Simulation summary

r2SCAN-D4//ωB97X-D3(BJ) gives Co(CH2CHCH2)(CO)3 + SiH2Cl2 → CoH(CO)3 + SiHCl2CH2CHCH2 (gas-phase ligand exchange) (remark: not checked against measurements) an enthalpy change from reactants to products at 298 K of 79.6 kJ mol⁻¹.
r2SCAN+rVV10//rev-vdW-DF2 gives *SiF3 → *SiF2 + *F on C54-TiSi2(111) (Si-terminated) (remark: the same calculation in rev-vdW-DF2 missed its lab check; the top lies below the separated reactants or products) a reaction barrier measured from the adsorbed reactant of 0.52 eV.
transition-state theory on r2SCAN+rVV10 gives Ge2H6 adsorbed on SiOCH, modeled as methylated amorphous SiO2 with 2.8 Si-CH3 and 1.4 OH per nm² (1.45 nm² cell, gas at 10 Pa) (remark: not checked against measurements; one patch of a glass that a learned potential made; the slab may have a lower form) a log10 of the equilibrium fractional coverage of the molecular (non-dissociated) precursor state at 250 °C, ignoring its reactions of -8.4.
ωB97M-V//ωB97X-D3(BJ) predicts that the gas-phase ion-pair formation e⁻ + GeHMe → GeH⁺ + CH3⁻ + e⁻ (remark: not checked against measurements) has a thermodynamic energy threshold E_thr at 0 K of 10.32 eV.
LAK with a full core hole on r2SCAN geometries gives an O atom (neighbours Zn at 1.88 Å (which has 4 O), Zn at 2.02 Å (4 O), In at 2.06 Å (5 O), Zn at 2.25 Å (5 O)) in amorphous indium-zinc oxide (1:1 In:Zn) (defect-free, quenched sample 4, 1 eV broadening, energy scale calibrated to ZnO's measured peak) (remark: not checked against measurements; a learned potential made the glass) an O K-edge σ_abs at peak 1 of 4 of 0.88 Mb, an O K-edge XAS intensity at the top of peak 2 of 4 (as a cross section) of 0.82 Mb, an O K-edge absorption cross section at the 3rd of 4 peaks of 0.83 Mb and an O K-edge absorption cross section at the 4th of 4 peaks of 0.41 Mb.
r2SCAN gives an O atom (bonded to 2 Ga and 1 Zn; 3.16 Å from the defect) at an O vacancy (charge +2; the missing O was bonded to 1 Ga and 2 Zn; nearest metals Zn at 2.6 Å, Zn at 2.8 Å, Zn at 2.9 Å, Ga at 2.9 Å and Ga at 3.5 Å) in amorphous InGaZnO4 (remark: not checked against measurements; a learned potential made the glass; without the cell's charged background, about 0.2 eV higher per unit of positive charge; with the core hole its sign may differ) an initial-state oxygen 1s core-electron binding energy minus its mean value in the film without defects of 0.44 eV and an O 1s binding energy shift without final-state effects, relative to the same atom in the absence of the defect of 0.04 eV.
PBEsol gives the homoepitaxial Ru adatom on hcp Ru(10-10) (ideal cut, lowest-energy termination) (remark: not checked against measurements) a formation energy relative to the bulk of 0.88 eV.
LAK on r2SCAN geometries gives an O atom (bonded to 3 In and 1 Ga; 2.73 Å from the defect) at an O vacancy (charge 0; the missing O was bonded to 1 In and 2 Ga; nearest metals Ga at 1.4 Å, Ga at 1.6 Å, In at 2.6 Å, In at 3.8 Å and In at 3.9 Å) in amorphous indium-gallium oxide (1:1 In:Ga) (remark: such values missed their lab check; a learned potential made the glass) a ¹⁷O QCC (C_Q) of 1.46 MHz.
transition-state theory on HSE06-D3(BJ)//r2SCAN+rVV10 (no better than guessing on published processes) predicts that the initial uptake of HfCl4 with no inhibitor on wurtzite CoO(0001) with 5.7 bridging OH per nm² (a model of cobalt's native oxide) versus amorphous SiO2 with 4.1 OH per nm² (precursor at 10 Pa) (remark: r2SCAN+rVV10 missed its lab check on sticking probabilities; first steps on ideal surfaces, not a film's selectivity; one patch of a glass that a learned potential made; the slab has a lower form; this approach missed its lab check on selectivity; uptake on oxidised Co may be too high) has a decimal log of the ratio of uptake rates on oxidized Co and on SiO2 at 150 °C of 0.0, a decimal log of the ratio of uptake rates on oxidized Co and on SiO2 at 250 °C of 0.0 and a decimal log of the ratio of uptake rates on oxidized Co and on SiO2 at 350 °C of 0.0.
r2SCAN predicts that cubic molybdenum (Mo) (space group Im-3m) (in shear on (123) along [-1-11], other stresses relaxed) has a min. phonon freq. (17.5% shear strain, small-supercell q-points, excl. Γ acoustic modes, imaginary if < 0) of 2.55 THz.
r2SCAN predicts that gadolinium and tantalum co-doped ZrO2, monoclinic P21/c polymorph, 3.12% and 3.12% of cation sites respectively (stress-free, one quasi-random Zr30GdTaO64 cell) (remark: not checked against measurements) has a shortest cell edge in the pseudocubic setting of 5.159 Å, a length of the middle pseudocubic axis of 5.231 Å and a longest pseudocubic lattice parameter of 5.333 Å.
r2SCAN gives an O vacancy in amorphous In-Ga-Zn oxide (In:Ga:Zn = 2:1:2) (remark: a learned potential made the glass; probably too shallow; leaves out levels buried in the valence band; some of its traps are shallow in r2SCAN, and may ionise in a larger cell) a site-to-site standard deviation of the filled Kohn-Sham defect level, q = 0 of 0.28 eV.